Simulation summary

## joint attack of aqueous HF and H3O⁺ on cluster-modeled low-k organosilicate (Si(CH3)(OH)2-OSiH3) with Si-O bond rupture, 3 extra explicit H2O, [preassociated etchant] = 1 M, associative mechanism
LC-ωPBE-D3(BJ)/SMD//B3LYP-D4 results
remark: this method missed its lab check; the change with temperature is unreliable
log10 of the per-bond transition state theory rate in s⁻¹ at 80 °C with 1 M preformed etchant complex: 1.5

## the aqueous cleavage of the Si-O bond of Si(CH3)2(OSi(CH3)3)-OSi(CH3)3 by OH⁻, 3 further explicit waters, etchant at 1 mol/L, associative path
ωB97M-V/C-PCM//B3LYP-D4 results
remark: this method missed its lab check; the change with temperature is unreliable
log10 of the reaction rate per bond in 1/s from the Eyring equation at 80 °C with 1 M etchant: -2.1

## Ga–P bond scission in GaCl2(H2O)-PH2, a molecular model of GaP, via acidic hydrolysis with H3O⁺ in water, 3 additional explicit water molecules, 1 M etchant, hydrolysis
r²SCAN-D4/SMD//B3LYP-D4 results
remark: this method missed its lab check; the change with temperature is unreliable; the metal has fewer neighbors than in many solids, so may react far more easily than its film; the metal may hold too few waters; ωB97M-V's barriers on metals are below measured ones
log10 of the reaction rate per bond in 1/s from the Eyring equation at 80 °C with 1 M etchant: 4.8
log10 of the reaction rate per bond in 1/s from the Eyring equation at 160 °C with 1 M etchant: 4.3

## the aqueous cleavage of the Si-O bond of Si(OSiH3)2(SiH3)-OSiH3 (a cluster model of silicon's native oxide) by F⁻, 3 further explicit waters, etchant at 1 mol/L, associative path
LC-ωPBE-D3(BJ)/SMD//B3LYP-D4 results
remark: this method missed its lab check; the change with temperature is unreliable
log10 of the reaction rate per bond in 1/s from the Eyring equation at 80 °C with 1 M etchant: -0.7

## aqueous cleavage of the Si-C bond of Si(OH)3-CH2SiH3 (a cluster model of SiC or SiCO) by water (helped by NH3), microsolvated by 3 extra waters, 1 mol/L etchant, associative route
PBE0-D3(BJ)/SMD//B3LYP-D4 results
remark: this method missed its lab check; the change with temperature is unreliable
log10 of the reaction rate per bond in 1/s from the Eyring equation at 80 °C with 1 M etchant: -8.3

## hydrolysis of the In–P bond in the InP cluster model In(OH)2(H2O)-PH2 by H2O in aqueous solution, hydrolytic cleavage in neat water with 2 additional explicit waters
DLPNO-CCSD(T)/CBS//B3LYP-D4 plus ωB97M-V/SMD solvation results
remark: this method missed its lab check; the change with temperature is unreliable; the metal has fewer neighbors than in many solids, so may react far more easily than its film; the metal may hold too few waters; ωB97M-V's barriers on metals are below measured ones
log10 of the Eyring rate constant per bond (s⁻¹) in pure water at 80 °C: -3.6
log10 of the Eyring rate constant per bond (s⁻¹) in pure water at 160 °C: -2.4

## aqueous-phase reaction of HF2⁻ with GeH2F-GeH3 (Ge cluster model) that breaks the Ge-Ge bond, microsolvated by 3 extra waters, 1 mol/L etchant, associative route
ωB97M-V/C-PCM//B3LYP-D4 results
remark: this method missed its lab check; the change with temperature is unreliable; ωB97M-V's barriers for Ge and SiGe are far above those from measured etch rates
log10 of the reaction rate per bond in 1/s from the Eyring equation at 80 °C with 1 M etchant: -7.3

## the aqueous cleavage of the Mo-O bond of MoO2(OH)-OMoO2OH (a cluster model of MoO3) by H2PO4⁻, 3 further explicit waters, etchant at 1 mol/L, a path on which the metal first binds the new group
ωB97M-V/C-PCM//B3LYP-D4 results
remark: this method missed its lab check; the change with temperature is unreliable; the vibrations don't confirm a saddle; the metal has fewer neighbors than in many solids, so may react far more easily than its film; the metal may hold too few waters; ωB97M-V's barriers on metals are below measured ones; forms with a further bridge, which can be much lower, were left out
log10 of the reaction rate per bond in 1/s from the Eyring equation at 80 °C with 1 M etchant: 6.9
log10 of the reaction rate per bond in 1/s from the Eyring equation at 160 °C with 1 M etchant: 8.0

## Si–C bond-breaking reaction of Si(OH)3-CH2SiH3 (a cluster modeling SiC or SiCO) with OH⁻ in water, microsolvated by 6 extra waters, 1 mol/L etchant, associative route
PBE0-D3(BJ)/SMD//B3LYP-D4 results
remark: this method missed its lab check; the change with temperature is unreliable; B3LYP-D4 and ωB97M-V disagree, so the saddle may be misplaced
log10 of the reaction rate per bond in 1/s from the Eyring equation at 80 °C with 1 M etchant: -4.5

## H2PO4⁻-mediated Hf–O bond scission in the HfO2 model cluster Hf(OH)3-OHf(OH)3 in water, 3 additional explicit waters, etchant concentration 1 mol/L, via initial coordination of the entering group to the metal
r²SCAN-D4/SMD//B3LYP-D4 results
remark: this method missed its lab check; the change with temperature is unreliable; the metal has fewer neighbors than in many solids, so may react far more easily than its film; the metal may hold too few waters; ωB97M-V's barriers on metals are below measured ones; forms with a further bridge, which can be much lower, were left out
log10 of the reaction rate per bond in 1/s from the Eyring equation at 80 °C with 1 M etchant: 2.5
log10 of the reaction rate per bond in 1/s from the Eyring equation at 160 °C with 1 M etchant: 4.1

## aqueous cleavage of the Si-O bond of Si(OH)-O at a corner of the prism Si6O9, on the edge between its two triangles, whose other corners bear H (a cluster model of SiO2) by HF with H3O⁺, 3 extra explicit H2O, [preassociated etchant] = 1 M, associative mechanism
LC-ωPBE-D3(BJ)/SMD//B3LYP-D4 results
remark: this method missed its lab check; the change with temperature is unreliable
log10 of the per-bond transition state theory rate in s⁻¹ at 80 °C with 1 M preformed etchant complex: 0.7

## OH⁻-mediated Hf–O bond scission in the HfO2 model cluster Hf(OH)3-OHf(OH)3 in water, no further explicit waters, etchant at 1 mol/L, hydrolysis
r²SCAN-D4/SMD//B3LYP-D4 results
remark: this method missed its lab check; the change with temperature is unreliable; the metal has fewer neighbors than in many solids, so may react far more easily than its film; the metal may hold too few waters; with so few waters the separated reactants lie too high, so the etchant seems too reactive; ωB97M-V's barriers on metals are below measured ones; forms with a further bridge, which can be much lower, were left out
log10 of the reaction rate per bond in 1/s from the Eyring equation at 80 °C with 1 M etchant: -0.7

## the aqueous cleavage of the Si-H bond of SiH2(GeH3)-H (a cluster model of SiGe) by OH⁻, 3 further explicit waters, etchant at 1 mol/L, associative path
ωB97M-V/C-PCM//B3LYP-D4 results
remark: this method missed its lab check; the change with temperature is unreliable
log10 of the reaction rate per bond in 1/s from the Eyring equation at 80 °C with 1 M etchant: 1.8

## silicon nitride wet-etch step in which water, aided by H3PO4, cleaves the Si-N bond of the model cluster Si(OH)3-NHSi(OH)3 in aqueous solution, microsolvated by 3 extra waters, 1 mol/L etchant, associative route
ωB97M-V/C-PCM//B3LYP-D4 results
remark: this method missed its lab check; the change with temperature is unreliable; ωB97M-V's Si-N barriers are far below those from measured etch rates
log10 of the reaction rate per bond in 1/s from the Eyring equation at 80 °C with 1 M etchant: 2.9
log10 of the reaction rate per bond in 1/s from the Eyring equation at 160 °C with 1 M etchant: 2.5

## the aqueous cleavage of the Ga-N bond of [Ga(OH)3-NH2]⁻ (a cluster model of GaN in an alkali) by HF, 3 further explicit waters, etchant at 1 mol/L, a path on which the metal first binds the new group
r²SCAN-D4/SMD//B3LYP-D4 results
remark: this method missed its lab check; the change with temperature is unreliable; the metal has fewer neighbors than in many solids, so may react far more easily than its film; the metal may hold too few waters; ωB97M-V's barriers on metals are below measured ones
log10 of the reaction rate per bond in 1/s from the Eyring equation at 80 °C with 1 M etchant: 9.8

## aqueous cleavage of the Si-Si bond of SiF-Si across the dimer of a nine-atom cage cut from Si(100) and capped with H (a cluster model of silicon) by HF, microsolvated by 3 extra waters, 1 mol/L etchant, associative route
PBE0-D3(BJ)/SMD//B3LYP-D4 results
remark: this method missed its lab check; the change with temperature is unreliable
log10 of the reaction rate per bond in 1/s from the Eyring equation at 80 °C with 1 M etchant: 0.4

## acid hydrolysis of the Si–N bond of Si(OH)2-NH in the Si(OH)2NH(SiH2NH)2 ring (silicon nitride cluster model) with H3O⁺ in aqueous solution, microsolvated by 3 extra waters, 1 mol/L etchant, associative route
LC-ωPBE-D3(BJ)/SMD//B3LYP-D4 results
remark: this method missed its lab check; the change with temperature is unreliable; ωB97M-V's Si-N barriers are far below those from measured etch rates
log10 of the reaction rate per bond in 1/s from the Eyring equation at 80 °C with 1 M etchant: 4.3
log10 of the reaction rate per bond in 1/s from the Eyring equation at 160 °C with 1 M etchant: 3.7

## the aqueous cleavage of the Si-O bond of Si(OH)2-O in the ring Si(OH)2O(SiH2O)2 (a cluster model of strained SiO2) by water, 3 further explicit waters, in pure water, associative path
PBE0-D3(BJ)/SMD//B3LYP-D4 results
remark: this method missed its lab check; the change with temperature is unreliable
log10 of the Eyring rate constant per bond (s⁻¹) in pure water at 80 °C: 0.0
log10 of the Eyring rate constant per bond (s⁻¹) in pure water at 160 °C: 0.7

## aqueous cleavage of the Si-O bond of SiF3-OSi(OH)3 (a cluster model of SiO2) by water (helped by NH4⁺), microsolvated by 3 extra waters, 1 mol/L etchant, associative route
PBE0-D3(BJ)/SMD//B3LYP-D4 results
remark: this method missed its lab check; the change with temperature is unreliable
log10 of the reaction rate per bond in 1/s from the Eyring equation at 80 °C with 1 M etchant: 4.8

## Si-H bond oxidation by aqueous peracetic acid (Si cluster model Si(SiH3)2(OH)-H), multistep oxidation in 1 M etchant with 3 extra explicit solvent waters
r²SCAN-D4/SMD//B3LYP-D4 results
remark: this method missed its lab check; the change with temperature is unreliable
log10 of the reaction rate per bond in 1/s from the Eyring equation at 80 °C with 1 M etchant: 0.2

## OH⁻-mediated Si–O bond scission in the SiO2 model cluster Si(OH)3-OSiH3 in water, microsolvated by 3 extra waters, 1 mol/L etchant, associative route
DLPNO-CCSD(T)/CBS//B3LYP-D4 plus ωB97M-V/SMD solvation results
remark: this method missed its lab check; the change with temperature is unreliable
log10 of the reaction rate per bond in 1/s from the Eyring equation at 80 °C with 1 M etchant: 4.1

## HF2⁻-mediated Ge–Si bond scission in the SiGe model cluster GeH2(OH)-SiH3 in water, with 3 extra water molecules treated explicitly, 1 mol L⁻¹ etchant, direct pathway involving no adduct
PBE0-D3(BJ)/SMD//B3LYP-D4 results
remark: this method missed its lab check; the change with temperature is unreliable; ωB97M-V's barriers for Ge and SiGe are far above those from measured etch rates
log10 of the reaction rate per bond in 1/s from the Eyring equation at 80 °C with 1 M etchant: -9.8

## Si–N scission reaction between F⁻ and a water-solvated silicon nitride cluster (Si(OH)3-NHSiF3), microsolvated by 3 extra waters, 1 mol/L etchant, associative route
PBE0-D3(BJ)/SMD//B3LYP-D4 results
remark: this method missed its lab check; the change with temperature is unreliable; ωB97M-V's Si-N barriers are far below those from measured etch rates
log10 of the reaction rate per bond in 1/s from the Eyring equation at 80 °C with 1 M etchant: 0.7

## Si–N bond scission by aqueous HF/HCl in the SiN_x model cluster Si(NHSiH3)2F-NHSiH3, 3 extra explicit H2O, [preassociated etchant] = 1 M, associative mechanism
ωB97M-V/C-PCM//B3LYP-D4 results
remark: this method missed its lab check; the change with temperature is unreliable; ωB97M-V's Si-N barriers are far below those from measured etch rates
log10 of the per-bond transition state theory rate in s⁻¹ at 80 °C with 1 M preformed etchant complex: 6.7